Simulation summary

We ran DD-PBE0 on HSE06 geometries on a silicon vacancy defect (Vac_Si) in 3C-silicon carbide (3C polytype, charge -1, spin 3/2, about Td symmetry, nucleus: Si with 4 C at 1.89 Å, 3.46 Å from the atom with the most spin, mean of 12 alike) and found that its Voronoi spin population of the atom is -0.001 electrons.
When a germanium vacancy defect (Vac_Ge) in zincblende SiGe (an ordered alloy, charge -2, spin 1, about D2d symmetry, nucleus: Ge with 4 Si at 2.40 to 2.42 Å, 6.37 Å from the atom with the most spin, mean of 4 alike) is calculated with DD-PBE0 on HSE06 geometries (remark: a lower, rearranged state exists; the state is in doubt), the Voronoi spin population of the atom is 0.015 electrons.
When a defect pair of hydrogen at an interstitial site and hydrogen at an interstitial site (H_i–H_i) in HZO (Pc) (polar orthorhombic phase, Hf and Zr in alternate (001) planes, charge -1, spin 1/2, about C1 symmetry, nucleus: Zr with 1 H at 2.10 Å and 7 O at 2.10 to 2.37 Å, with the most spin) is calculated with DD-PBE0 on HSE06 geometries (remark: this charge is never the stable one), the Voronoi spin population of the atom is 0.225 electrons.
We ran r2SCAN on HSE06 geometries on a defect pair of oxygen replacing nitrogen and boron replacing silicon (O_N–B_Si) in β-silicon nitride (charge -1, spin 1/2, on the N site with 3 Si at a mean 1.74 Å, about C1 symmetry, nucleus: Si with 4 N at 1.72 to 1.76 Å, 3.1 Å from the atom with the most spin) (remark: this charge is never the stable one) and found that its Voronoi spin population of the atom is 0.026 electrons.
We ran DD-PBE0 on HSE06 geometries on a defect pair of a substitutional zinc dopant and a substitutional arsenic dopant (Zn_Si–As_Si) in diamond cubic silicon (charge 0, spin 1/2, about Cs symmetry, nucleus: Si with 4 Si at 2.35 to 2.36 Å, 3.81 Å from the atom with the most spin, mean of 2 alike, the higher in isotropic coupling's size of 2 such) and found that its Voronoi spin population of the atom is 0.017 electrons.
When a defect pair of tin replacing silicon and fluorine replacing oxygen (Sn_Si–F_O) in alpha-quartz silica (P3221) (charge 0, spin 1/2, about C1 symmetry, nucleus: Si with 4 O at 1.59 to 1.62 Å, 3.31 Å from the atom with the most spin) is calculated with DD-PBE0 on HSE06 geometries, the Voronoi spin population of the atom is 0.004 electrons.
We ran PBEsol on HSE06 geometries on sulfur replacing oxygen (S_O) in IGZO (P2/m) (Ga and Zn ordered in rows, charge +1, spin 1/2, on the O site with 2 Ga and 2 Zn at a mean 2.03 Å, about Cs symmetry, nucleus: Ga with 3 O at 1.82 to 1.89 Å and 1 S at 2.25 Å, 2.25 Å from the atom with the most spin, mean of 2 alike) (remark: this charge is never the stable one) and found that its Voronoi spin population of the atom is -0.003 electrons.
We ran hybrid DFT (HSE06) on Ru on Hf's site in monoclinic HfO2 (P21/c) (charge +2, spin 1, about C1 symmetry, nucleus: Hf with 7 O at 2.03 to 2.23 Å, 3.43 Å from the atom with the most spin) and found that its Voronoi spin population of the atom is 0.002 electrons and its integrated p spin density inside the atomic PAW sphere is 0.001 electrons.
We ran r2SCAN on HSE06 geometries on aluminum replacing titanium (Al_Ti) in antiferrodistortive strontium titanate (charge 0, spin 1/2, about C1 symmetry, nucleus: O with 1 Al at 1.91 Å, 1 Ti at 1.91 Å and 3 Sr at 2.74 to 2.78 Å, 2.62 Å from the atom with the most spin) (remark: this charge is never the stable one; some of the distortion may be the host's own) and found that its Voronoi spin population of the atom is 0.082 electrons.
When a substitutional copper dopant (Cu_C) in cubic diamond (carbon) (charge -1, spin 1, about C2v symmetry, nucleus: Cu with 8 C at 1.76 to 2.49 Å, part of the defect and with the most spin) is calculated with PBEsol on HSE06 geometries, the Voronoi spin population of the atom is 0.551 electrons.
When nitrogen at an interstitial site (N_i) in zincblende gallium arsenide (charge 0, spin 1/2, about C2v symmetry, nucleus: Ga with 4 As at 2.46 to 2.49 Å, 6.28 Å from the atom with the most spin, mean of 2 alike) is calculated with DD-PBE0 on HSE06 geometries, the Voronoi spin population of the atom is 0.008 electrons.
When phosphorus replacing silicon (P_Si) in sinoite (disilicon dinitride oxide) (charge -2, spin 1/2, about C1 symmetry, nucleus: Si with 1 O at 1.63 Å and 3 N at 1.72 to 1.76 Å, 3.13 Å from the atom with the most spin) is calculated with PBEsol on HSE06 geometries (remark: this charge is never the stable one), the Voronoi spin population of the atom is 0.007 electrons.
We ran PBEsol on HSE06 geometries on a lattice vacancy (Vac_Ge) in diamond-cubic germanium (Fd-3m) (at the measured lattice, charge -1, spin 1/2, about Cs symmetry, nucleus: Ge with 4 Ge at 2.45 to 2.49 Å, 2.49 Å from the atom with the most spin) (remark: probably depends on the cell's size; sensitive to the k-mesh) and found that its Voronoi spin population of the atom is 0.021 electrons.
We ran r2SCAN on HSE06 geometries on aluminum replacing silicon (Al_Si) in hafnium silicate (I41/amd) (charge +1, spin 1, about C2 symmetry, nucleus: Hf with 8 O at 2.05 to 2.29 Å, 2.19 Å from the atom with the most spin, mean of 2 alike) (remark: a lower, rearranged state exists) and found that its Voronoi spin population of the atom is -0.011 electrons.
When a defect pair of a gallium vacancy defect and boron replacing gallium (Vac_Ga–B_Ga) in hexagonal gallium nitride (charge -2, spin 1/2, about C1 symmetry, nucleus: Ga with 4 N at 1.93 to 2.00 Å, 2.0 Å from the atom with the most spin) is calculated with r2SCAN on HSE06 geometries, the Voronoi spin population of the atom is -0.007 electrons.
We ran hybrid DFT (HSE06) on a defect pair of hydrogen at an interstitial site and an oxygen vacancy defect (H_i–Vac_O) in hexagonal lanthanum oxide (P-3m1) (charge -2, spin 3/2, on the O site with 4 La at a mean 2.39 Å, about C3v symmetry, nucleus: La with 6 O at 2.41 to 2.78 Å, with the most spin) (remark: the ground state is unsure) and found that its Voronoi spin population of the atom is 0.437 electrons, its net s-electron spin within the atom's projector augmented-wave sphere is 0.010 electrons, its integrated p spin density inside the atomic PAW sphere is 0.017 electrons, its Nd↑ − Nd↓ in the atom's PAW sphere is 0.168 electrons and its atomic f spin population ρf (PAW sphere) is 0.016 electrons.